amorphous In-Zn oxide (In:Zn = 1:1), O atom (neighbours Zn at 1.95 Å (which has 4 O), Zn at 1.96 Å (4 O), In at 2.10 Å (3 O), In at 2.51 Å (5 O); 2.86 Å from the defect) at an O vacancy (charge 0; the missing O was bonded to 1 In and 2 Zn; nearest metals In at 1.2 Å, Zn at 1.8 Å, Zn at 1.8 Å, In at 3.4 Å and Zn at 3.5 Å) | LAK on r2SCAN geometries (remark: such values missed their lab check; a learned potential made the glass; the sign means little, as η is near 1) | ¹⁷O quadrupole coupling constant (C_Q): -2.20 MHz | EFG asymmetry parameter η: 0.98
amorphous In-Ga-Zn oxide (In:Ga:Zn = 1:4:1), In atom (bonded to 6 O; 3.97 Å from the defect) at interstitial H (charge -1; as a hydroxyl; nearest metals Ga at 2.4 Å, In at 2.7 Å, Ga at 3.0 Å, Ga at 3.3 Å and Ga at 3.4 Å) | HSE06 on r2SCAN geometries (remark: such values missed their lab check, which had only other elements; a learned potential made the glass; metals trap two of the electrons, and in HSE06 such forms are almost never as stable as charge +1; includes a lasting rearrangement of the glass) | ¹¹⁵In NQCC (C_Q): -151 MHz
hydroxylated α-Al₂O₃(0001) (15.3 bridging OH/nm²), C atom (bonded to 3 C; 3.0 Å above the adsorbate-free surface's top heavy atom) of intact adsorbed Mg(EtCp)2, θ = 0.73 nm⁻² | HSE06 ΔSCF on r2SCAN+rVV10 geometries (remark: its lab check passed, but had no case like this; partly dissociated, with a bond stretched by over 18%) | C 1s binding energy (referenced to the vacuum level of the adsorbate-free surface, calibrated to one measured line): 286.99 eV
reaction of IrCl(CO)₃ with SiH₂Cl₂ to form Ir(SiHCl₂)(CO)₃ and HCl in the gas phase | ωB97X-D3(BJ) | S(TS) − ΣS(isolated starting reactants) at 298 K and 1 bar for step 2 of 2 on the singlet path: -166.4 J/(mol K) | ZPE correction to the TS enthalpy relative to the isolated reactants (singlet surface, step 2 of 2): -7.1 kJ mol⁻¹